- tetragonal Ge2Y3(100) slab (P4/mbm), thickness t = 3.8 Å: GGA-PBEsol average DOS within approximately ±0.2 eV of the Fermi level 1.630 states/eV per atom
- stannite Cu2HgSiTe4 (I-42m): optB88-vdW calculated ε(lowest unoccupied) − ε(highest occupied) 0.000 eV
- Zr3Ti3SiAs2 (P-62m), (10-10) surface, 12.0 Å film: HSE WF 3.6 eV
- cubic CoInRhSc (F-43m): optB88-vdW average DOS within approximately ±0.4 eV of the Fermi level 0.491 states/eV per atom
- tetragonal InSn2Y2 (P4/mbm): LDA (remark: doubtful: it includes the strain energy of another functional's geometry) formation enthalpy -0.6 eV/atom
- tetragonal MnSn4Te5 (I4), neutral tellurium vacancy (V(Te)) (next to 2 Mn and 4 Sn), periodic cell with 30 atoms: GGA-PBEsol (remark: not the ground state) average nearest-neighbor outward relaxation at the defect site -0.095 angstrom, maximum displacement of a host atom from its unrelaxed position 0.633 angstrom
- tetragonal ordered Sc0.5In0.5N (P-4m2), carbon substitutional on nitrogen (C(N)), 1/16 substitution: HSE calculated maximum gap around the Fermi energy 1.597 eV, calculated ε(lowest unoccupied) − ε(highest occupied) 1.597 eV, total magnetization of the cell 1 μB, largest local magnetic moment (spin contribution) 0.601 μB
- monoclinic Ba2PdPt (P21/m): r²SCAN (remark: doubtful: two programs disagree under PBEsol) c 8.800 angstrom
- trigonal CrKO8S2 (P-3): vdW-DF2 largest local magnetic moment (spin contribution) 2.694 μB
- monoclinic Ba2Br3ClH2 (Pm): r²SCAN ρ 4.077 g/cm3, average distance from each atom to its closest neighbor 2.537 angstrom, a-axis length 5.370 angstrom, lattice parameter b 5.456 angstrom, c 7.672 angstrom, β angle of the conventional unit cell 90.71 deg
- Zr3GeN (Cmcm), Mo substituting for Zr (14-fold site), 1 in 18: r2SCAN+SOC average DOS within approximately ±0.4 eV of the Fermi level 0.422 states/eV per atom
- tetragonal Mg2Rh (I4/mmm), neutral rhodium vacancy (V(Rh)), periodic cell with 27 atoms: TPSS average DOS within approximately ±0.4 eV of the Fermi level 0.359 states/eV per atom
- tetragonal NbPd7 (I4/mmm): r²SCAN formation enthalpy -0.3 eV/atom
- La2Pt4AlSi3 (C222), neutral Al interstitial, 30-atom cell: HSE average DOS within approximately ±0.4 eV of the Fermi level 0.341 states/eV per atom
- Ca2Al2O5 (Ima2), Re substituting for Al (4-fold site), 1 in 8: r2SCAN+rVV10 calculated ε(lowest unoccupied) − ε(highest occupied) 0.805 eV
- monoclinic BaCa2Mg9 (C2/m), cadmium substitutional on magnesium (Cd(Mg)) (site 2 of 3), 1/27 substitution: HSE average DOS within approximately ±0.4 eV of the Fermi level 0.518 states/eV per atom
- tetragonal AlGe3Ni4Sr2 (P-4m2), neutral germanium vacancy (V(Ge)) (4-fold site), periodic cell with 30 atoms: GGA-PBEsol average DOS within approximately ±0.4 eV of the Fermi level 0.683 states/eV per atom
- Ca2Nb2O7 (C2/m), (110) surface, 16.4 Å film: rev-vdW-DF2 (remark: doubtful: it includes the strain energy of another functional's geometry) surface formation energy 0.8 J/m^2
- tetragonal AuCa4Pt (P4/mmm): vdW-DF-C09 elastic stiffness coefficient c33 87.70 GPa, elastic stiffness coefficient c44 6.33 GPa, Poisson's ratio (Hill) 0.371, aggregate compressional wave velocity VP 3.442 km s⁻¹, transverse wave speed cT in a polycrystalline solid 1.559 km s⁻¹, Debye temperature from elastic constants 171.0 K
- monoclinic copper germanium telluride (Cm), zinc substitutional on germanium (Zn(Ge)), 1/5 substitution: GGA-PBEsol average DOS within approximately ±0.4 eV of the Fermi level 0.292 states/eV per atom
- monoclinic In2Se7TeZn5 (Cm): GGA-PBEsol atomic volume 25 Å³ per atom
- tetragonal AlNi4Zr5 (P4/m): HSE average DOS within approximately ±0.4 eV of the Fermi level 0.500 states/eV per atom
- orthorhombic scandium oxide fluoride (Pnma), phosphorus substitutional on oxygen (P(O)), 1/16 substitution: AM05 total magnetization of the cell 1 μB, largest local magnetic moment (spin contribution) 0.644 μB
- MoAs (P3m1), P substituting for As, 1 in 18: HSE average DOS within approximately ±0.4 eV of the Fermi level 0.360 states/eV per atom